transition-state theory on r2SCAN+rVV10 gives the reaction [C6H6N]* + MoCl5 → Cl* + [C6H6N]MoCl4* at a full inhibitor layer of aniline (bound by aniline → C6H6N* + ½ H2; 3.9 per nm²) on clean Cu(100) surface (1.01 nm² cell, gas at 10 Pa) (remark: not checked against measurements; from a constrained structure, not a true saddle; the top may be a constrained point on the way into the layer; with estimated vibrations) a lg(k_rev/s⁻¹), T = 400 °C of -2.8 and a log10 of the reactive sticking coefficient at 400 °C of -4.6.
transition-state theory on optB88-vdW//r2SCAN+rVV10 predicts that the reaction MoCl5 → MoCl4* + Cl* at a full inhibitor layer of acetone (bound by acetone → C3H5O* + ½ H2; 3.4 per nm²) on pristine (100) surface of TiN (1.78 nm² cell, gas at 10 Pa) (remark: not checked against measurements; from a constrained structure, not a true saddle; with estimated vibrations) has a lg(k_rev/s⁻¹), T = 400 °C of 9.5 and a log10 of the reactive sticking coefficient at 400 °C of 0.0.
transition-state theory on HSE06-D3(BJ)//r2SCAN+rVV10 predicts that the reaction Hf(NMe2)4 → HfC8H24N4(H)* (in which the surface's O-H bond parts, with what it took from the surface in brackets; Hf(NMe2)4 = tetrakis(dimethylamido)hafnium) at a full inhibitor layer of isopropanol (bound by iPrOH + OH* → C3H7O* + H2O; 5.0 per nm²) on amorphous HfO2 with 6.7 OH/nm² (1.19 nm² cell, gas at 10 Pa) (remark: not checked against measurements; a product has no bond to the surface, and might desorb; one patch of a glass that a learned potential made; with estimated vibrations) has a lg(k_rev/s⁻¹), T = 250 °C of 8.5.
transition-state theory on optB88-vdW//r2SCAN+rVV10 gives the reaction [C4H9S]* + MoCl5 → Cl* + [C4H9S]MoCl4 at a full inhibitor layer of butanethiol (bound by BuSH → C4H9S* + ½ H2; 5.4 per nm²) on bare Pt(111) (1.67 nm² cell, gas at 10 Pa) (remark: not checked against measurements; a lower path may exist; each molecule is taken to wait as the bound ion; from a constrained structure, not a true saddle; its electronic state is in doubt; the top may be a constrained point on the way into the layer; with estimated vibrations) a lg(k_rev/s⁻¹), T = 400 °C of -2.7.
transition-state theory on optB88-vdW//r2SCAN+rVV10 gives the reaction C2F3O2* → C2F3O* + O* at a full inhibitor layer of CF3COOH (bound by CF3COOH → C2O2F3* + ½ H2; 6.3 per nm²) on clean Ru(0001) surface (1.57 nm² cell) (remark: r2SCAN+rVV10 missed its lab check on layers' densities and losses; the products may lie far above their lowest places; with estimated vibrations) a lg(k_rev/s⁻¹), T = 250 °C of 9.0.
transition-state theory on optB88-vdW//r2SCAN+rVV10 predicts that the reaction Ru(tmm)(CO)3 → Ru(tmm)(CO)2* + CO (Ru(tmm)(CO)3 = tricarbonyl(trimethylenemethane)ruthenium) at a full inhibitor layer of aniline (bound by aniline + OH* → C6H6N* + H2O; 2.7 per nm²), less one molecule per cell, on Mo native oxide, modeled as a-MoO3 with 4.1 OH/nm² (1.46 nm² cell, gas at 10 Pa) (remark: not checked against measurements; a structure isn't fully relaxed; from a constrained structure, not a true saddle; one patch of a glass that a learned potential made; with estimated vibrations) has a lg(k_rev/s⁻¹), T = 250 °C of 5.4.
transition-state theory on rev-vdW-DF2//r2SCAN+rVV10 predicts that the reaction [C2H5S2]* + Ru(tmm)(CO)3 → [C2H5S2]Ru(tmm)(CO)2* + CO (Ru(tmm)(CO)3 = tricarbonyl(trimethylenemethane)ruthenium) at a full inhibitor layer of 1,2-ethanedithiol (bound by ethanedithiol + NH2* → C2H5S2* + NH3; 3.4 per nm²) on amorphous Si3N4 with 4.3×10¹⁴ cm⁻² NH2 and 4.3×10¹⁴ cm⁻² NH (1.16 nm² cell, gas at 10 Pa) (remark: not checked against measurements; an unconfirmed saddle; its edge-sharing tetrahedra may be unusually reactive; one patch of a glass that a learned potential made; the reference layer relaxed to a lower form; the slab has a lower form; with estimated vibrations) has a lg(k_rev/s⁻¹), T = 250 °C of 3.5 and a log10 of the reactive sticking coefficient at 250 °C of -16.2.
transition-state theory on optB88-vdW//r2SCAN+rVV10 gives the reaction [C6H6N]* + WF6 → F* + [C6H6N]WF5* at a full inhibitor layer of aniline (bound by aniline → C6H6N* + ½ H2; 2.7 per nm²) on clean W(110) surface (1.48 nm² cell, gas at 10 Pa) (remark: not checked against measurements; from a constrained structure, not a true saddle; with estimated vibrations) a lg(k_rev/s⁻¹), T = 400 °C of 5.8.
transition-state theory on rev-vdW-DF2//r2SCAN+rVV10 predicts that the reaction O-[C10H23Si]* + HfCp(NMe2)3 → O-Hf(C5H5)(NMe2)2* + [C10H23Si]NMe2 (HfCp(NMe2)3 = (cyclopentadienyl)tris(dimethylamido)hafnium) at a full inhibitor layer of (dimethylamino)dimethyl(octyl)silane (bound by SiMe2(nOct)(NMe2) + H* → SiC10H23* + C2H7N; 2.8 per nm²) on amorphous SiO2 with 4.1 OH/nm² (1.45 nm² cell, gas at 10 Pa) (remark: not checked against measurements; a higher saddle may lie on the way; a spectator ligand has slipped on or left its metal; an unconfirmed saddle; one patch of a glass that a learned potential made; the slab has a lower form; with estimated vibrations) has a lg(k_rev/s⁻¹), T = 250 °C of 8.9.